Crystal & Symmetry & Case & Theory & Remark & Result & experiment \\
\hline
HfS2 & R-3m & -1% uniaxial strain along [0001] & PBE0 & - & calculated minimum direct band gap 3.727 eV & - \\
AsCa₂LiO & P4/mmm & on the lattice of LiCa2PO & CAM-B3LYP & - & calculated minimum direct band gap 3.672 eV & - \\
layered LiO₂Rh & - & - & GGA-PBEsol & - & calculated minimum direct band gap 1.400 eV & - \\
Al6Si5 & R-3c & -2.4% biaxial strain in the (0001) plane, other dimensions held & r²SCAN & - & calculated minimum direct band gap 1.017 eV & - \\
α-GeTe & - & +1% uniaxial strain along [11-20] & GGA-PBEsol & - & calculated minimum direct band gap 0.455 eV & - \\
BaY2O4 & Cmcm & on the lattice of BaLa2O4 & r²SCAN & - & calculated minimum direct band gap 3.550 eV & - \\
Na₂PRbS₄ & I4̄2m & - & HSE & - & calculated minimum direct band gap 3.832 eV & - \\
ClO₂Rb & Cmcm & +1% biaxial strain in the (001) plane & r2SCAN+D4 & - & calculated minimum direct band gap 3.394 eV & - \\
AsK₂Na & F4̄3m & - & HSE & - & calculated minimum direct band gap 1.257 eV & - \\
rhombohedral KNbO₃ & R3m & -1% biaxial strain in the (11-20) plane & GGA-PBEsol & - & calculated minimum direct band gap 2.865 eV & - \\
MgZn2S3 & I-4m2 & +2.25% shear strain between [001] and [110] & evGW0@r2SCAN & - & calculated minimum direct band gap 4.119 eV & - \\
Cd₅S₂Se₃ & R3m & +1% biaxial strain in the (0001) plane, other dimensions held & r2SCANh & - & calculated minimum direct band gap 1.571 eV & - \\
AuInZr & F4̄3m & on the lattice of TiAuIn & evGW0@r2SCAN & - & calculated minimum direct band gap 1.052 eV & - \\
InSSeY & R3m & - & mTASK & - & calculated minimum direct band gap 2.996 eV & - \\
Mg₂Si & Fm3̄m & +2.4% uniaxial strain along [001], other dimensions held & r2SCANh & - & calculated minimum direct band gap 2.728 eV; energy relative to the unstrained structure 4.743 meV atom⁻¹; uniaxial stress (+ tensile, − compressive) 3.018 GPa & unstrained Mg2Si (fluorite, Fm-3m): smallest direct gap 2.1 eV (Γ15 to Γ1 transition, from optical spectra) \\
CdMg₂O₄Zn & R3̄m & - & LDA & - & calculated minimum direct band gap 2.014 eV & - \\
Mg₂SSe & R3̄m & +1% biaxial strain in the (0001) plane & r²SCAN & - & calculated minimum direct band gap 3.389 eV & - \\
HfO₃Zn & R3̄ & - & HSE & - & calculated minimum direct band gap 6.033 eV & - \\
BaNiBr6 & R-3m & - & HSE & doubtful & calculated minimum direct band gap 0.752 eV & - \\
Cd2GeSiAs4 & I-4 & - & HSE03+SOC & - & calculated minimum direct band gap 0.729 eV & - \\
LiRhS₂ & P3̄m1 & - & GGA-PBEsol & - & calculated minimum direct band gap 0.976 eV & - \\
rock-salt SrS & Fm-3m & +1.6% uniaxial strain along [111] & DD-r2SCANH & - & calculated minimum direct band gap 4.665 eV & unstrained SrS (NaCl structure, Fm-3m): smallest direct gap 4.83 eV (2 K, at X) \\
GaIn₂N₃ & P3̄m1 & at 20 GPa & DD-r2SCANH & - & calculated minimum direct band gap 2.612 eV & - \\
Cd₂Mg₃Se₅ & I4̄m2 & on the lattice of Mg3Hg2Se5 & HSE & - & calculated minimum direct band gap 2.446 eV & - \\